Simulation summary

[r2SCAN+rVV10] wurtzite-phase Al₀.₆₇Sc₀.₃₃N(0001) layer between two platinum (111) contacts held at the same potential, 8 cation planes thick, ordered alloy with zigzag chains of the rarer cation, fcc Pt strained to fit the film, abrupt single-domain model, polarized from bottom to top, with one added H atom in the layer of cation plane 4 from the bottom, one per 55 Å², neutral cell (remark: not checked against measurements): distance from the added H to the nearest Sc (after relaxation) = 2.18 Å, distance from the added H to the nearest N (after relaxation) = 1.03 Å, distance from the added H to the nearest Al (after relaxation) = 2.10 Å